First-principles data

Task: estimate the HSE result for the neutral Sn vacancy (V_Sn) (site 2 of 6) in La2Sn5 (No. 10) (calculated in a cell of 28 atoms).
Answer: density of states within about 0.4 eV of the Fermi level 0.443 states/eV per atom

Task: estimate the HISS result for a sheet of ScInS3 (No. 36) (2 layers thick).
Answer: mean electron effective mass 0.65 electron masses

Task: estimate the optPBE-vdW result for LaCrCl2F4 (No. 139).
Answer: largest spin moment on one atom 2.799 μB

Task: estimate the rMS-RPBEl result for the neutral Al vacancy (V_Al) (next to 1 N) in Al5NP4 (No. 82) (30-atom cell, chemical potentials of the pure elements) (remark: doubtful: it includes the strain energy of another functional's geometry).
Answer: formation energy 4.90 eV

Task: estimate the PET-OMAD-S (machine-learned potential) result for the neutral Ta vacancy (V_Ta) (next to 2 Ta and 6 W) in Ta3W3Mo (No. 160) (28-atom cell, chemical potentials of the pure elements).
Answer: formation energy 3.56 eV

Task: estimate the GGA-PBEsol result for the HfZr2 (10-11) surface (No. 191) (film thickness 10.0 Å).
Answer: surface energy 1.98 J/m²

Q: What does r²SCAN give for Zn substituting for B in GaAl2BP4 (P3m1) (1 in 4)?
A: The lattice constant a is 3.733 Å, the lattice constant c is 12.41 Å, the mean distance from the doped site to its 4 nearest neighbours is 2.394 Å and the change in volume per atom is 2.578 %.

Task: estimate the r²SCAN result for AgPtCu10 (No. 139).
Answer: formation energy 0.00 eV per atom